DFT results

formula  system  method  remark  quadrupole coupling C_Q of ¹⁷O [MHz]
amorphous multicomponent oxide with In, Ga and Zn cations in a mole ratio of 3:2:1  O atom (bonded to 2 In, 1 Ga and 1 Zn; to 1 In, 1 Ga and 2 Zn without the defect; 3.52 Å from the defect) at interstitial H (charge -1; as a hydroxyl; nearest metals Ga at 2.4 Å, In at 2.8 Å, Zn at 2.9 Å, Zn at 3.0 Å and Ga at 3.6 Å)  LAK on r2SCAN geometries  such values missed their lab check; a learned potential made the glass; it may ionize in a larger cell; metals trap two of the electrons, and in HSE06 such forms are almost never as stable as charge +1; includes a lasting rearrangement of the glass  -0.99